(11-20) InGa4N2As3 surface (R3m), 7.4 Å film / r2SCAN / γ_surf -0.03 J/m²
(100) SrPd2GaSi surface (P4/nmm), 6.4 Å film / HSE06 (remark: doubtful: it includes the strain energy of another functional's geometry) / γ_surf 0.90 J/m²